Calculated properties

r²SCAN predicts that a Zn-for-In substitution (Zn(In)) in cubic La6In2CO (Fm-3m) (on 1 of 8 sublattice sites) has a lattice constant a of 10.33 Å, a mean distance from the doped site to its 12 nearest neighbours of 3.629 Å and a change in volume per atom of -0.397 %.

GGA-PBEsol predicts that a neutral Mn vacancy in MnGeO3 (Cmcm) (30-atom cell) (remark: not the ground state; doubtful: two programs disagree under PBEsol) has a net spin moment of the cell of 23 μB.

r2SCAN+rVV10 predicts that AlGaIn6N6As2 (Cm) has a volume of 17 Å³ per atom.

HSE06 gives Ga substituting for Au (next to 5 Au, 1 Cu and 5 In) in Au6CuIn3 (R-3) (1 in 24) (remark: doubtful) a substitution energy of 0.1 eV.

HSE06@PBE predicts that a neutral Te-on-Se antisite defect (Te(Se)) (site 4 of 8) in a sheet of Mo5Se8Te2 (30-atom host supercell) (remark: doubtful) has an ionization potential of 5.2 eV.

GGA-PBEsol gives rhombohedral In4PSb3(11-20) surface (R3m) (slab thickness = 9.0 Å) an electron affinity of 3.9 eV.

r2SCAN+rVV10 gives the (100) surface of CuHg2BS4 (I-4) (10.9 Å film) a surface energy of 0.8 J/m².

r²SCAN predicts that a neutral Pt-on-Rh antisite defect (Pt(Rh)) in orthorhombic Mo2RhPt (Pmm2) (32-atom host supercell) has a density of states within about 0.4 eV of the Fermi level of 0.586 states/eV per atom.

GGA-PBEsol gives tetragonal LaPd2SbP(100) surface (P4/nmm) (slab thickness = 8.9 Å) a density of states within about 0.2 eV of the Fermi level of 0.520 states/eV per atom.

PBE0 predicts that a neutral Ge interstitial in SnGe4O9 (C2) (28-atom cell) (remark: doubtful) has a calculated widest gap near the Fermi level of 2.080 eV.

r²SCAN predicts that the (001) face of tetragonal GdVO4 (gadolinium orthovanadate) (I41/a) (slab thickness = 8.5 Å) has a surface energy of 0.8 J/m².

r²SCAN gives Y2Pd2Pt4Si (C2/m) an energy of formation of -1.1 eV per atom.

N12-SX predicts that the (110) face of cubic CdPo (cadmium polonide) (F-43m) (slab thickness = 9.5 Å) has an ionization potential of 5.1 eV.

r²SCAN gives a neutral vacancy on the Te sublattice (V(Te)) (site 2 of 3) in orthorhombic Pb8Se3Te5 (Pmm2) (pure-element reservoirs, 32-atom supercell) a defect formation energy of 2.2 eV.

rMS-RPBEl predicts that the (110) surface of Sc2Cu2Sn (Cmmm) (11.9 Å film) has a density of states within about 0.2 eV of the Fermi level of 0.717 states/eV per atom.

r²SCAN gives the (100) surface of LaPdGa2Si (Imm2) (12.5 Å film) a work function of 3.9 eV.

mBEEF gives monoclinic ZrTiNi4Si12 (C2/m) (remark: doubtful: it includes the strain energy of another functional's geometry) an energy of formation of -0.2 eV per atom.

HSE06 gives In substituting for Cd (site 2 of 2) in BeCd3O4 (Pmn21) (1 in 12) (remark: doubtful: it includes the strain energy of another functional's geometry) a substitution energy of -0.5 eV.

GGA-PBEsol predicts that tetragonal Rh2Pt3(110) surface (I4/mmm) (slab thickness = 7.7 Å) has a work function of 5.5 eV.

r²SCAN predicts that triclinic Sc15BiTe4Se4 (P1) has a density of states within about 0.4 eV of the Fermi level of 0.852 states/eV per atom.

r²SCAN gives an In-for-Au substitution (In(Au)) in hexagonal BaAuGe (P63/mmc) (on 1 of 8 sublattice sites) a density of states within about 0.4 eV of the Fermi level of 0.626 states/eV per atom.

mBEEF predicts that hexagonal TeAsCl (P63mc) has a mean electron mass of 0.23 electron masses.

optB88-vdW gives a Zn-for-Li substitution (Zn(Li)) in tetragonal LiCd2GaSe4 (I-4) (on 1 of 4 sublattice sites) (remark: doubtful: it includes the strain energy of another functional's geometry) a substitution energy of 1.8 eV.

r2SCAN+SOC gives the (100) surface of MgPt5Ag2 (I4/mmm) (9.8 Å film) a work function of 4.9 eV.